Calculated properties

formula & space group & case & method & remark & result \\
\hline
ZnSn2PbS4 & Cm & - & DSH & - & theoretical largest E_g near the Fermi energy 1.788 eV; theoretical energy gap between occupied and unoccupied states 1.788 eV \\
V4SbSe8 & F-43m & - & PET-OMat-S (machine-learned potential) & without LO-TO splitting & highest phonon wavenumber at q = 0 (without LO–TO splitting) 316 cm^-1 \\
InTe & R-3m & 2D form, 2L & HSEsol & - & ionization potential 5.49 eV \\
CdLi2SiS4 (100) & I-4 & thickness t = 14.0 Å & HSE06 & - & surface energy 0.54 J/m² \\